Calculated properties

## silica (space group Ima2), neutral O-site vacancy (VO) (site 2 of 3), 36-atom cell, O-rich
MACE-MPA-0 (machine-learned potential) results
E_f: 6.13 eV

## Cu2Mg (space group Fd-3m), neutral O in an interstitial position (O_i), 24-atom cell, Mg-rich
DFT (PBEsol) results
remark: doubtful: it includes the strain energy of another functional's geometry
E_f: -2.11 eV

## β-silicon nitride, neutral N-site vacancy (VN) (site 2 of 2), 28-atom cell, Si-rich
DFT (PBE) results
E_f: 3.39 eV

## PbAuYMg (space group I-4m2), neutral antisite Mg on the Pb sublattice (MgPb), under -1% of biaxial strain in the (001) plane, 32-atom cell, from the pure elements
DFT (PBE) results
E_f: -0.03 eV

## ZnMgGeO4 (space group I212121), neutral Mg-site vacancy (VMg), 28-atom cell, from the pure elements
PET-OMat-S (machine-learned potential) results
E_f: 8.80 eV

## GaInAsSb (space group R3m), neutral Sb self-interstitial (Sb_i), 28-atom cell, from the pure elements
DFT-LDA results
remark: doubtful: it includes the strain energy of another functional's geometry
E_f: 1.18 eV

## SrAu2Se4 (space group I41/a), neutral Se-on-Au antisite, 28-atom cell, from the pure elements
DFT-LDA results
E_f: 0.97 eV

## Zr4GeSb7 (space group Pm), neutral Sb vacancy (site 2 of 7), 24-atom cell, from the pure elements
r2SCAN meta-GGA results
E_f: 2.42 eV

## Sn2NbS4Se2 (space group P3m1), neutral Sn self-interstitial (Sn_i), 36-atom cell, from the pure elements
r2SCAN meta-GGA results
remark: doubtful: it includes the strain energy of another functional's geometry
E_f: 1.96 eV

## Ni3N (space group P6322), neutral N interstitial, 24-atom cell, Ni-rich
SCAN results
remark: doubtful: it includes the strain energy of another functional's geometry
E_f: 2.32 eV

## GaAlSc2N4 (space group P4/mmm), neutral N-site vacancy (VN) (next to 1 Al, 1 Ga and 4 Sc), 32-atom cell, from the pure elements
PET-OMat-S (machine-learned potential) results
E_f: 2.66 eV

## In4AsP3 (space group P-43m), neutral antisite In on the As sublattice (InAs), 32-atom cell, from the pure elements
PET-OMat-S+D3(BJ) (machine-learned potential) results
E_f: 2.35 eV

## AlSc3N4 (space group P-43m), neutral N-site vacancy (VN), 32-atom cell, from the pure elements
PET-OMat-S+D3(BJ) (machine-learned potential) results
E_f: 3.59 eV

## Al2AsSb (space group P3m1), neutral As-site vacancy (VAs), 36-atom cell, from the pure elements
DFT (PBEsol) results
remark: doubtful
E_f: 3.30 eV

## Cd5HgS2Se4 (space group P3m1), neutral S vacancy (next to 4 Cd), 36-atom cell, from the pure elements
MACE-MPA-0 (machine-learned potential) results
E_f: 2.52 eV

## AlIn4As5 (space group Cm), neutral As-site vacancy (VAs) (site 1 of 5), 30-atom cell, from the pure elements
PBE+D3 results
remark: doubtful: it includes the strain energy of another functional's geometry
E_f: 2.32 eV

## SiGe (space group Pm), neutral O interstitial, 32-atom cell, Ge-rich
WC results
remark: doubtful: it includes the strain energy of another functional's geometry
E_f: -1.98 eV

## Sb2STe2 (space group R3m), neutral Te vacancy (3-fold site), 35-atom cell, from the pure elements
vdW-DF-cx results
remark: doubtful: it includes the strain energy of another functional's geometry
E_f: 1.61 eV

## TiZrHf2O8 (space group I-42m), neutral O-site vacancy (VO) (3-fold site), 24-atom cell, from the pure elements
DFT (PBEsol) results
E_f: 6.03 eV

## V3Al3C4O4 (space group Pm), neutral C-site vacancy (v_C) (site 2 of 4), 28-atom cell, from the pure elements
DFT (PBE) results
E_f: 1.04 eV

## Cu4ScY3 (space group Im-3m), neutral Y-site vacancy (VY), 32-atom cell, from the pure elements
PET-MAD-S 1.6 (machine-learned potential) results
E_f: 2.29 eV

## PdPtTe2Se2 (space group Pm), neutral antisite Te on the Pd sublattice (TePd), 24-atom cell, from the pure elements
MACE-MPA-0 (machine-learned potential) results
E_f: 1.31 eV

## Sn2CdMgO6 (space group R3), neutral Mg-site vacancy (VMg), 40-atom cell, from the pure elements
DFT (PBEsol) results
E_f: 9.31 eV

## Al2SeS, neutral Se-site vacancy (VSe) in a sheet, 36-atom cell, from the pure elements
PET-OMat-S (machine-learned potential) results
E_f: 2.87 eV